{"compound": "threefold-coordinated Si atom (Si_2O≡Si•) near the interface of Al-doped HfO2/SiO2 on Si(001)", "system": "0.4 Å into the Si from interface 4, the lower (001) face of Si against SiO2, total charge 0, reaction: Si• + H2 → Si-H + H", "method": "HISS", "remark": "one path at one site in one model; the released atom ends up bonded, not free; an end point may not be fully relaxed; the same calculation in HSE06 missed its lab check", "saddle-point energy relative to the neutral dangling bond and H2 at infinite separation [eV]": 0.96, "formation energy of the final state from the neutral dangling bond and gas-phase H2 [eV]": -0.01}